DFT results

According to mBJ, YLuTa₂O₈ (C2) ((001)-plane biaxial strain: -1.2%) has a hole mass (harmonic mean over directions) of 2.507 m_e.
At the PBE+U level, HfZr₂SiO₈ (Cmm2) shows a lowest optical phonon at the zone centre (negative if imaginary) of -33.90 cm⁻¹.